Compound & Space group & Method & Remark & Result \\
\hline
SrGaSb & P3m1 & DFT (PBEsol) & - & lowest ω$_{opt}$(Γ) (< 0 if imaginary) 112.5 cm-1 \\
Cd$_{2}$Zn$_{4}$S$_{3}$Se$_{3}$ & P3m1 & HSE06 hybrid DFT & - & calculated E$_{gap}$ 1.73 eV \\
KLaHf$_{2}$O$_{6}$ & P4/mmm & DFT (PBEsol) & - & calculated E$_{g}$^dir 3.687 eV \\
Sc$_{2}$GeS & R$\bar{3}$m & r²SCAN+SOC & - & volume per atom 19.5 A^3/atom \\
TiNbCo$_{2}$NiAl & C2/m & HSE06 hybrid DFT & - & calculated E$_{gap}$ 0.00 eV \\
V5Si & Cmmm & PET-OMAD-S (machine-learned potential) & without LO-TO splitting & highest-frequency Γ mode without LO–TO splitting 391 cm-1 \\
LiBaSrCuO$_{4}$ & Pmmm & SevenNet-l3i5 (machine-learned potential) & - & Hill-averaged shear modulus G$_{H}$ 43.49 GPa; isotropic Young's modulus in the Voigt–Reuss–Hill (VRH) scheme 109.8 GPa; maximum zone-centre phonon frequency ω$_{max}$ of the modelled cell 544.2 cm-1; mixing enthalpy with respect to P4/mmm LiSr$_{2}$CuO$_{4}$ and P4/mmm LiBa$_{2}$CuO$_{4}$ 15.76 meV atom⁻¹; VRH Poisson's ratio 0.263; v$_{L}$ (polycrystal) 5.164 km/s \\
YSc$_{2}$Ga$_{2}$N$_{5}$ & I4/mmm & optB86b-vdW & doubtful: the gap is so narrow that the bands may be crossed or inverted & calculated E$_{gap}$ 0.14 eV \\